Calculated properties

intermetallic Ce2In4GaBi in #139
functional: PBEsol
log₁₀(T_K/K): 1.9
Kondo-model probability of an empty cerium 4f shell: 3 %
average mixing strength of the 4f states from the Fermi energy down to 3 eV below it: 75 meV

cerium aluminum silicide CeAlSi in #109
functional: PBEsol
log₁₀(T_K/K): -1.0
Kondo-model probability of an empty cerium 4f shell: 1 %
average mixing strength of the 4f states from the Fermi energy down to 3 eV below it: 68 meV